DFT results

With PBEsol on HSE06 geometries, we obtain for the magnesium-magnesium pair (Mg(Hf)–Mg(Hf)) in ferroelectric orthorhombic hafnium(IV) oxide (charge -1, spin 1/2, about C1 symmetry, nucleus: Hf with 7 O at 2.06 to 2.28 Å, 4.14 Å from the atom with the most spin) (remark: this charge is never the stable one; the electron may be partly the host's own) a Voronoi spin population of the atom of 0.001 electrons. With r²SCAN on HSE06 geometries, we obtain for an iridium substitutional on gallium in monoclinic gallium sesquioxide (charge +2, spin 1, on the Ga site with 6 O at a mean 2.00 Å, about Cs symmetry, nucleus: Ir with 6 O at 1.91 to 2.01 Å, part of the defect and with the most spin) a Voronoi spin population of the atom of 1.107 electrons. With PBEsol on HSE06 geometries, we obtain for the fluorine-zinc pair (F(O)–Zn(Al)) in sapphire (aluminum(III) oxide) (charge +1, spin 1/2, about C1 symmetry, nucleus: F with 2 Al at 1.89 to 1.96 Å, part of the defect, 2.72 Å from the atom with the most spin) a Voronoi spin population of the atom of -0.002 electrons. With PBEsol on HSE06 geometries, we obtain for the gold-antimony pair (Au(Si)–Sb(Si)) in diamond cubic elemental silicon (charge -1, spin 1/2, about Cs symmetry, nucleus: Si with 3 Si at 2.32 to 2.37 Å and 1 Au at 2.37 Å, 2.37 Å from the atom with the most spin, mean of 2 alike) a Voronoi spin population of the atom of 0.142 electrons. With r²SCAN on HSE06 geometries, we obtain for a palladium substitutional on silicon in 4H-carborundum in P6₃mc (4H polytype, charge 0, spin 1, on the hexagonal site of Si, about Cs symmetry, nucleus: C with 4 Si at 1.88 to 1.89 Å, 4.76 Å from the atom with the most spin, mean of 3 alike) (remark: the ground state is unsure) a Voronoi spin population of the atom of 0.028 electrons. With DFT-HSE06, we obtain for Ge on Zr's site next to interstitial F in monoclinic ZrO2 in P21/c (charge 0, spin 1/2, about C1 symmetry, nucleus: Zr with 7 O at 2.08 to 2.36 Å and 1 F at 2.15 Å, 2.21 Å from the atom with the most spin) (remark: a lower, rearranged state exists) a Voronoi spin population of the atom of -0.015 electrons, an atomic s spin population ρ_s (PAW sphere) of -0.003 electrons, a spin-up minus spin-down p occupation in the atom's PAW sphere of -0.001 electrons and a d-projected spin magnetization within the atom's PAW sphere of -0.011 electrons. With r²SCAN on HSE06 geometries, we obtain for W on Hf's site next to Y on Hf's site in HfZrO4 in Pc (polar orthorhombic phase, Hf and Zr in alternate (001) planes, charge 0, spin 1/2, about C1 symmetry, nucleus: Hf with 7 O at 2.08 to 2.22 Å, 3.75 Å from the atom with the most spin) a Voronoi spin population of the atom of 0.002 electrons. With DD-PBE0 on HSE06 geometries, we obtain for Nb on Si's site in β-Si3N4 in P63/m (charge 0, spin 1/2, about Cs symmetry, nucleus: Si with 4 N at 1.73 to 1.75 Å, 4.58 Å from the atom with the most spin) a Voronoi spin population of the atom of 0.004 electrons. With DD-PBE0 on HSE06 geometries, we obtain for F on O's site next to Zr on La's site in hexagonal La2O3 in P-3m1 (charge +1, spin 1/2, on the O site with 6 La at a mean 2.73 Å, about C1 symmetry, nucleus: Zr with 5 O at 2.06 to 2.16 Å, part of the defect and with the most spin) a Voronoi spin population of the atom of 0.312 electrons. Calculations on Cu on Ga's site in zinc-blende GaP in F-43m (charge -1, spin 1/2, about C1 symmetry, nucleus: Ga with 4 P at 2.36 to 2.38 Å, 3.75 Å from the atom with the most spin, mean of 2 alike) with r²SCAN on HSE06 geometries yield a Voronoi spin population of the atom of 0.017 electrons. With r²SCAN on HSE06 geometries, we obtain for an osmium substitutional in cubic carbon (C) in Fd3̄m (charge -1, spin 1/2, about C3v symmetry, nucleus: C with 4 C at 1.52 to 1.55 Å, 4.03 Å from the atom with the most spin, mean of 3 alike) a Voronoi spin population of the atom of 0.013 electrons. Calculations on the fluorine-vacancy pair (F(O)–V(O)) in tetragonal zirconium(IV) silicate (ZrSiO₄) in I4₁/amd (charge -2, spin 1/2, about Cs symmetry, nucleus: Si with 2 O at 1.73 Å and 1 Zr at 2.52 Å, 2.52 Å from the atom with the most spin) with PBEsol on HSE06 geometries yield a Voronoi spin population of the atom of 0.184 electrons. Calculations on O on As's site next to Se on As's site in zinc-blende GaAs in F-43m (charge +1, spin 1/2, about Cs symmetry, nucleus: Se with 4 Ga at 2.54 to 2.58 Å, part of the defect, 2.58 Å from the atom with the most spin) with DFT-HSE06 (remark: this charge is never the stable one) yield a Voronoi spin population of the atom of 0.054 electrons, an atomic s spin population ρ_s (PAW sphere) of 0.004 electrons, a spin-up minus spin-down p occupation in the atom's PAW sphere of 0.024 electrons and a d-projected spin magnetization within the atom's PAW sphere of 0.003 electrons. With PBEsol on HSE06 geometries, we obtain for a technetium substitutional on magnesium in rock-salt magnesium monoxide (charge 0, spin 1/2, about D4h symmetry, nucleus: Tc with 6 O at 2.15 to 2.21 Å, part of the defect and with the most spin) a Voronoi spin population of the atom of 0.792 electrons. Calculations on the oxygen-oxygen pair (Oᵢ–Oᵢ) in cubic yttrium sesquioxide in Ia3̄ (charge -1, spin 1/2, about C1 symmetry, nucleus: Y with 7 O at 2.22 to 2.47 Å, 2.31 Å from the atom with the most spin) with r²SCAN on HSE06 geometries (remark: this charge is never the stable one) yield a Voronoi spin population of the atom of 0.009 electrons. With PBEsol on HSE06 geometries, we obtain for the cadmium-vacancy pair (Cd(Ga)–V(N)) in wurtzite gallium mononitride (charge +1, spin 1/2, about Cs symmetry, nucleus: Ga with 4 N at 1.89 to 1.96 Å, 3.18 Å from the atom with the most spin) (remark: this charge is never the stable one) a Voronoi spin population of the atom of 0.002 electrons. With DD-PBE0 on HSE06 geometries, we obtain for a platinum substitutional on silicon in zinc-blende SiGe in F4̄3m (an ordered alloy, charge +1, spin 1/2, about C3v symmetry, nucleus: Ge with 4 Si at 2.40 to 2.41 Å, 6.12 Å from the atom with the most spin, mean of 3 alike) (remark: sensitive to the k-mesh) a Voronoi spin population of the atom of 0.015 electrons. Calculations on F on O's site next to Y on Hf's site in HfSiO4 in I41/amd (charge -1, spin 1/2, about Cs symmetry, nucleus: Y with 7 O at 2.20 to 2.37 Å and 1 F at 2.34 Å, part of the defect, 4.19 Å from the atom with the most spin) with PBEsol on HSE06 geometries (remark: this charge is never the stable one) yield a Voronoi spin population of the atom of 0.000 electrons. Calculations on Mg on Ge's site in diamond-cubic Ge in Fd-3m (at the measured lattice, charge -1, spin 1/2, about Cs symmetry, nucleus: Ge with 3 Ge at 2.42 Å and 1 Mg at 2.57 Å, with the most spin) with DFT-HSE06 (remark: not fully relaxed; probably depends on the cell's size; sensitive to the k-mesh) yield a Voronoi spin population of the atom of 0.214 electrons, an atomic s spin population ρ_s (PAW sphere) of 0.008 electrons, a spin-up minus spin-down p occupation in the atom's PAW sphere of 0.123 electrons and a d-projected spin magnetization within the atom's PAW sphere of 0.002 electrons. With DFT-HSE06, we obtain for Mn on Si's site in Si2N2O in Cmc21 (charge 0, spin 3/2, about C1 symmetry, nucleus: Si with 1 O at 1.62 Å and 3 N at 1.70 to 1.73 Å, 3.02 Å from the atom with the most spin) a Voronoi spin population of the atom of 0.012 electrons, an atomic s spin population ρ_s (PAW sphere) of 0.002 electrons, a spin-up minus spin-down p occupation in the atom's PAW sphere of 0.005 electrons and a d-projected spin magnetization within the atom's PAW sphere of 0.003 electrons.